Computed values

Formula & Space group & Case & Method & Remark & Result \\
\hline
decomposition of surface-bound SiH$_{2}$I$_{2}$ to surface-bound SiH$_{2}$I and I on Si-terminated PtSi(011) (b < a < c) bearing an Si precoverage of 15.8 per nm² & - & A = 1.58 nm² & r²SCAN+rVV10//rev-vdW-DF2 & not checked against measurements; the surface itself rearranges; the layer rearranges into a lower form than its reference; the search may have missed a lower arrangement of the layer & reaction energy at infinite separation of the adsorbed species -1.26 eV \\
monoclinic HfO$_{2}$(010) sandwiched between Mo(110) electrodes & - & Mo atom (bonded to 1 O at 2.23 Å and 10 Mo at 2.65 to 3.26 Å; 3.1 Å from the defect's centre; in the electrode's outer plane) at H on O's site (1.8 Å into the monoclinic HfO2(010) from the electrode's outer plane) in a stack & r²SCAN ΔSCF & atoms' shifts narrowly missed their lab check; one small model of the interface; atoms move off their sites & Mo 3d5/2 BE (vs. E$_{F}$, calibrated to one measured line) 228.04 eV; Mo 3d core-level shift relative to the mean binding energy inside the defect-free electrode -0.09 eV \\
amorphous InGaZnO$_{4}$ surface carrying 6.9 × 10¹⁴ OH/cm² & - & band of the antisymmetric deformation of CH3 bonded to Sn (4 modes per cell) at the reacting site after the step O-SnMe3* + H2O → O-SnMe2(OH)* + CH4 (earlier: SnMe4 binds at O-H and loses Me as CH4), simulation cell of 1.2 nm² & PBEsol & such values missed their lab check in r2SCAN+rVV10; one small patch, and a learned potential made the glass; another conformer than in r2SCAN+rVV10; the product may have lower forms & intensity-weighted average harmonic wavenumber 1381 cm^-1 \\
shorted capacitor of wurtzite Al0.67Sc0.33N (0001) on Pt(111) and under Zr-ended ZrN(111) & - & 8 cation planes thick, ordered alloy with zigzag chains of the rarer cation, fcc Pt and rock-salt ZrN strained to fit the film, abrupt single-domain model, polarized away from the top interface, planes counted from the interface that the polarization points away from & r²SCAN+rVV10 & not checked against measurements & avg. cation Bader charge, cation plane no. 7 2.23 e; avg. cation Bader charge, cation plane no. 8 2.19 e \\
WN (tungsten mononitride) & Pm-3m, cubic & Fe$_\text{N}$ center & RPBE on r²SCAN geometries & not checked against measurements & E$_{sol}$(Fe) vs. bulk Fe and N$_{2}$ 2.15 eV \\
amorphous oxide with a metal composition of In:Ga:Zn = 4:1:1 & - & O atom (bonded to 3 In and 1 Ga; 2.61 Å from the defect) at interstitial H (charge +1; as a hydroxyl; nearest metals Zn at 2.4 Å, Zn at 2.5 Å, In at 2.6 Å, Ga at 2.6 Å and Ga at 2.8 Å) & LAK on r²SCAN geometries & such values missed their lab check; a learned potential made the glass & ¹⁷O NMR quadrupolar coupling parameter C_Q -3.15 MHz \\
amorphous In-Ga-Zn oxide (In:Ga:Zn = 3:1:1) & - & In atom (bonded to 6 O; 3.39 Å from the defect) at an O vacancy (charge 0; the missing O was bonded to 1 In and 2 Ga; nearest metals In at 1.5 Å, Ga at 1.6 Å, Ga at 2.4 Å, Zn at 2.7 Å and In at 3.4 Å) & r²SCAN & such values missed their lab check, which had only other elements; a learned potential made the glass & ¹¹⁵In quadrupolar coupling constant C_Q 160 MHz; EFG asymmetry parameter η 0.41 \\
nitrogen incorporated in place of oxygen in an amorphous oxide of In, Ga and Zn in the atomic ratio 2:3:1 & - & fourfold O site in the pristine host with Ga at 1.98 Å and In at 2.14, 2.20 and 2.28 Å, E$_{F}$ = E$_{C}$, ½N$_{2}$ and ½O$_{2}$ as references & HSE06 (relaxed in HSE06) & a learned potential made the glass; not checked against measurements, and a related check on crystals missed; one site in one model & E^f (q = +1) 4.65 eV \\
reaction HCOOH* → HCO* + OH* on Ru(0001) precovered with 3.1 Me-amd per nm² & - & 1.59 nm² cell, Me-amd: N,N'-dimethylacetamidinate & RPBE//rev-vdW-DF2 & any barrier to entering the layer is left out & transition-state energy relative to the gas-phase reactant 1.70 eV \\
reaction SiN(CH3)2* → N(CH3)2* + Si* on Ru/Si-terminated CsCl-type RuSi(110) precovered with 6.2 C per nm² & - & A = 0.97 nm² & harmonic transition-state theory on rev-vdW-DF2 & this method missed its lab check on clean surfaces' barriers; the surface itself rearranges; the layer rearranges into a higher form than its reference, and a lower one may exist; an adsorbed state may be short-lived; the saddle has no imaginary mode on a rigid slab; may include a further rebuilding of the surface; the barrier may be too low, as DFT didn't follow the whole path; the saddle is mainly another motion than the bond's breaking & log10(k$_{f}$/s⁻¹) at 200 °C 4.1; log10(k$_{f}$/s⁻¹) at 300 °C 5.6; log10(k$_{f}$/s⁻¹) at 400 °C 6.6 \\
2H-WS2 & P63/mmc & N on S's site, net spin 1 μB at charge 0 and 0 μB at charge -1 & DD-r²SCAN & depends on the cell's size; such values missed their lab check & vertical luminescence energy for conduction-band electron capture, initial defect charge 0 1.25 eV; vertical excitation energy from the defect level to the CBM, initial charge state -1 1.28 eV; E$_{em}$^vert (h⁺ capture, initial q = -1) 0.23 eV; vertical photoionization energy for hole emission from charge state 0 0.26 eV \\
amorphous Ga2O3 & - & O atom (bonded to 3 Ga; 3.53 Å from the defect) at interstitial H (charge +1; as a hydroxyl; nearest metals Ga at 2.3 Å, Ga at 2.3 Å, Ga at 2.5 Å, Ga at 2.5 Å and Ga at 3.1 Å) & r²SCAN & such values missed their lab check; a learned potential made the glass & ¹⁷O NMR quadrupolar coupling parameter C_Q 4.84 MHz; EFG asymmetry parameter η 0.31 \\